Compound  Symmetry  Case  experiment  Method  Remark  Result
Mg2Cd2CaZnO6  Cm, #8  -  -  DFT (r2SCAN)  doubtful  m_h* (harmonic average over directions) 2.539 m_e
Hf4N3(100) surface  I4/mmm, #139  slab thickness = 9.1 Å  -  DFT-PBEsol  doubtful: it includes the strain energy of another functional's geometry  E_surf 1.9 J/m²
Sc2Ta2AlGa3Si4  C2, #5  -  -  PET-OMAD-S (machine-learned potential)  -  bulk modulus K 122 GPa
Cd3MgZn2Te6  P31m, #157  -  -  SevenNet-l3i5 (machine-learned potential)  -  atomic volume 34 A^3/atom
Mg2CdZnO4(11-20) surface  P3m1, #156  slab thickness = 5.0 Å  -  DFT-PBE  -  ionization potential (IP) 5.6 eV
CuPt-ordered InGaP2(11-20) surface  R3m, #160  slab thickness = 4.1 Å  -  HSE06@PBE  -  EA 3.4 eV
6R-CaGe2  -  -  a = 3.949, c = 30.72 Å (C12)  DFT-PBEsol  -  lattice parameter along the a axis 3.990 Å; c lattice constant 29.91 Å; volumetric mass density 4.479 g cm⁻³; average nearest-neighbor distance ⟨d_NN⟩ 2.686 Å; shortest interatomic distance d_min 2.521 Å
VOCl  Pmmn  sheet, 1 layer  -  DFT (LDA)  -  N(E) within ~0.2 eV of E_F 0.869 states/eV per atom; spin polarisation near the Fermi level 98.87 %; highest spin moment of any atom 1.853 Bohr magnetons